Calculated properties

ordered Hf₀.₅Zr₀.₅N (P-6m2), (11-20) slab, 4.7 Å film / vdW-DF-C09 / workfunction 3.2 eV
zinc-blende cadmium telluride (F-43m), (110) slab, 9.3 Å film / DFT (PBE) / calculated Eg^dir 1.375 eV [lab value: bulk CdTe (zinc blende, F-43m): band gap 1.5 eV]